DFT results

crystal & symmetry & case & functional & average Bader charge of 3 Ge atoms 2.7 Å from the defect center [e] & average Bader charge of 3 Ge atoms 3.1 Å from the defect center [e] & average Bader charge of 6 Ge atoms 4.1 Å from the defect center [e] & average Bader charge of 3 Ge atoms 5.0 Å from the defect center [e] \\
\hline
diamond-cubic Ge & Fd-3m & S on Ge's site next to a vacancy of Ge, at the measured lattice, charge -2 & r²SCAN & 0.09 & 0.24 & -0.02 & -0.03 \\